Computed values

formula	space group	case	method	remark	K–Se nearest-neighbour bond length for charge -1 [angstrom]
ordered Mg₀.₅Zn₀.₅Se	P-4m2, no. 115	interstitial K atom, an ordered alloy	DD-RSH-CAM	this charge state isn't settled	2.87